crystal, space group, case, theory, work function φ [eV]
ZrCu3 (0001), "P63/mmc, hexagonal", 6.3-Å-thick slab, WC, 4.05